{"compound": "Ba₂Ir₃AgSn₄ intermetallic", "space_group": "C222, No. 21", "system": "lead incorporated on the tin sublattice (site 1 of 3), 1-in-12 replacement", "method": "r2SCAN meta-GGA", "a [Å]": 6.715, "lattice parameter b [Å]": 6.721, "cell parameter along the c axis [Å]": 10.72, "⟨d_NN⟩ (dopant site, 4-fold coordination) [Å]": 2.781, "lattice volume change on a per-atom basis [%]": 0.569}